Computed values

| formula | symmetry | functional | result |
|---|---|---|---|
| Ga2AlAs2Sb | No. 44 | HSE06@PBE | computed band gap Eg 0.87 eV |
| Ni2InSn | No. 225 | PET-OMAD-S (machine-learned potential) | average volume per atom 15.1 Å³/atom |